Calculated properties

Fe$_3$SnGe$_2$ (space group No. 191) | r2SCAN meta-GGA | net moment: 0.00 μB/atom